HSE06+D3 gives Bi2CaS4 in R-3m an energy of formation of -0.97 eV per atom.

r2SCAN gives Ga4Ce in Imma a shear modulus of 43 GPa and a Young's modulus of 106 GPa.

the study of a defect (r²SCAN+rVV10, against HSE06's band edges) predicts that Ag substituting for Cd in BeCdTe2 in Pna2_1 has a defect's formation energy in mid-gap, under the growth that favours it of -0.38 eV.

PBE0 predicts that Be8CoAl8Si7N24 in P1 has an energy of formation of -1.22 eV per atom.

r²SCAN+rVV10 gives defect chalcopyrite HgGa2Se4 in I-4 a density of 6.10 g/cm³ and a cohesive energy of 3.11 eV/atom. In the lab, HgGa2Se4 (I-4) shows a density of 6.185 g/cm³ (tetragonal, X-ray density).

r2SCAN predicts that Zn3Al2S6 in C2 has a net moment of 0.00 μB per atom.

r2SCAN gives Sm2Te3 (samarium(III) telluride) in Pnma a density of 7.08 g/cm³ and an energy above competing phases of -59 meV/atom. Experimentally, it has a density of 7.31 g/cm³ (orthorhombic).

PBEsol predicts that C14 Mg2Sr in P6_3/mmc has a net moment of 0.00 μB per atom.

r2SCAN predicts that PdSi29N40 in P1 has a volume of 10.5 Å³ per atom.

r2SCAN gives a neutral Ti vacancy in Ti4Ni4Si7 in I4/mmm (Ti-rich) a defect formation energy of 2.95 eV.

HSEsol gives Cs4Sc4AsP7S28 in P1 a calculated band gap with spin-orbit coupling of 2.97 eV, a density of 2.71 g/cm³ and an energy above competing phases of 5 meV/atom.

HSE06 predicts that Ag2KAsSe4 in I-42m has a calculated band gap of 0.78 eV.